pristine Cu(111) surface, reaction CCTBA → CO* + C11H10Co2O5* (dissociative adsorption), 0.88 nm² surface cell by rev-vdW-DF2//r2SCAN+rVV10 (remark: not checked against measurements) -> energy of the product relative to the separated reactants -1.69 eV
reaction Me-amd* → CH3CNCH3* + CH3N* on Al/Cu-terminated θ-CuAl2(101), Me-amd: N,N'-dimethylacetamidinate by r2SCAN+rVV10//rev-vdW-DF2 (remark: not checked against measurements) -> reaction energy with each species adsorbed separately -0.19 eV
CH2CH2CO* → CHCH2CO* + H* on Ir(100) by RPBE//rev-vdW-DF2 (remark: not checked against measurements) -> reaction energy with each species adsorbed separately -0.23 eV
surface reaction Al(CH3)2F_ads → Al(CH3)F_ads + CH3_ads over Pt(111) by optB88-vdW//rev-vdW-DF2 (remark: this method puts whole depositions too far uphill; a bond is so stretched that an adsorbate may be little more than its pieces) -> reaction energy with each species adsorbed separately -0.50 eV
reaction hfac* → CF3C(O)CC(CF3)O* + H* on Al/Cu-terminated η2-CuAl(001) (axes b < c < a), hfac: hexafluoroacetylacetonate by rev-vdW-DF2 (remark: not checked against measurements) -> reaction energy with each species adsorbed separately 0.68 eV
the reaction CO* → C* + O* on Si-terminated NbSi2(10-12) precovered with 13.7 Si per nm², 1.53 nm² cell by optB88-vdW//rev-vdW-DF2 (remark: not checked against measurements; the surface itself rearranges; the layer has a lower arrangement that the search missed) -> reaction energy with each species adsorbed separately -1.32 eV
CH3C(O)O* + O* → CH2C(O)O* + OH* on Rh(100) by optB88-vdW//rev-vdW-DF2 (remark: not checked against measurements) -> reaction energy with each species adsorbed separately 0.01 eV
hydroxylated anatase TiO2(001) with 4.7 terminal OH/nm², reaction O-H* + Ta(NMe2)5 → O-Ta(NMe2)4* + HNMe2 (first ligand exchange), 1.28 nm² surface cell by r2SCAN+rVV10 (remark: not checked against measurements) -> reaction energy ΔE, separated reactants → separated products -1.13 eV, reaction energy at the most stable site found, from separated reactants to separated products -1.59 eV, reaction energy to the adsorbed product state, referenced to the separated reactants, before desorption -1.96 eV, energy required to desorb the gaseous product 0.83 eV
amorphous TiSi2O6, reaction Ti-O + NH3 → Ti-NH2 + H-O of one molecule with one Ti-O bond, at one 2.18 Å bond picked for a low product, with the attacked Ti bonded to 6 O, and the leaving O to 3 Ti at angles of 92° and 98° to the bond by rev-vdW-DF2 on r2SCAN+rVV10 geometries (remark: the same calculation in r2SCAN+rVV10 missed its lab check on reaction energies; a learned potential made the glass; other bonds change too; the search is unsure in glasses with a metal) -> ΔrE relative to the infinitely separated molecule and glass, negative if exoergic -0.76 eV
elementary step SiH3CH3* → CH3* + SiH3* on CoSi(100) (Co/Si termination) precovered with 4.3 PF3 per nm², surface cell area 1.17 nm² by optB88-vdW//rev-vdW-DF2 (remark: not checked against measurements) -> reaction energy with each species adsorbed separately 0.24 eV
the reaction SiH2Cl2* → SiHCl2* + H* on Si-terminated Mo3Si(110) precovered with 7.4 Br per nm², 1.35 nm² cell by rev-vdW-DF2 (remark: not checked against measurements; an adsorbed state may be short-lived) -> reaction energy with each species adsorbed separately 0.90 eV
CH3OH* → CH3O* + H* on ethylbenzene-precovered Ru(10-15) (1.8 molecules/nm²), 1.69 nm² cell, PhEt: ethylbenzene by rev-vdW-DF2 (remark: not checked against measurements) -> reaction energy with each species adsorbed separately -1.07 eV